Calculated properties

Compound & Space group & Functional & Atomic volume [Å³/atom] \\
\hline
Al$_{5}$Zn & P6$_{3}$/mmc, No. 194 & r²SCAN & 15.7 \\
B$_{3}$CsSe$_{5}$ & P2$_{1}$/c, No. 14 & r²SCAN & 23.4 \\
As$_{4}$GaGeInZn & I$\bar{4}$, No. 82 & HSE & 24.1 \\
MoRuV$_{2}$ & Fm$\bar{3}$m, No. 225 & r²SCAN & 13.8 \\
As$_{5}$HfTa$_{4}$ & R3m, No. 160 & r2SCAN+rVV10 & 17.7 \\
Pt$_{2}$S$_{2}$Se$_{2}$Th & C2/c, No. 15 & r2SCAN+rVV10 & 21.1 \\
Cu$_{2}$MnNa$_{4}$O$_{8}$Ti & P$\bar{1}$, No. 2 & r2SCAN+U & 10.4 \\
Cs$_{2}$Sn$_{2}$Te$_{3}$ & I2$_{1}$3, No. 199 & r²SCAN & 56.8 \\